Simulation summary

* Co on Mo's site in free-standing monolayer 2H-MoTe2: HSE06 hybrid DFT (remark: such sites, shapes and spins missed their lab check) nearest-neighbor distance of the Co atom (to Te) in the +2 charge state 2.57 Å, Bader net charge on cobalt in charge state +2 0.21 e, nearest-neighbor distance of the Co atom (to Te) in the +1 charge state 2.59 Å, Bader net charge on cobalt in charge state +1 0.27 e, nearest-neighbor distance of the Co atom (to Te) in the -1 charge state 2.58 Å, Bader net charge on cobalt in charge state -1 0.28 e